GeF2 in P41212; PBE; crystallographic density D_x 3.248 g/cm³; mean nearest-neighbour (NN) spacing 1.886 Å; lattice constant a 5.193 Å; lattice parameter c 8.390 Å; average distance from Ge to its 4 nearest neighbors 2.093 Å [experiment: GeF2 (orthorhombic, P212121): density 3.64 g/cm³ (298 K)]
Sn3SiGe4 in Fmm2; r2SCAN; crystallographic density D_x 5.226 g/cm³; mean nearest-neighbour (NN) spacing 2.522 Å; lattice constant a 8.456 Å; unit cell dimension b 8.461 Å; lattice parameter c 11.99 Å; average distance from Sn to its 4 nearest neighbors 2.676 Å
Fe3Cu in Pm-3m; PBEsol; crystallographic density D_x 8.829 g/cm³; mean nearest-neighbour (NN) spacing 2.486 Å; lattice constant a 3.516 Å; average distance from Cu to its 12 nearest neighbors 2.486 Å; average distance from Fe to its 12 nearest neighbors 2.486 Å
In4N3BrCl2 in Cm; PBEsol; crystallographic density D_x 5.077 g/cm³; mean nearest-neighbour (NN) spacing 2.224 Å; lattice constant a 14.47 Å; unit cell dimension b 3.791 Å; lattice parameter c 8.025 Å; angle between the a and c axes of the conventional cell 104.4 degrees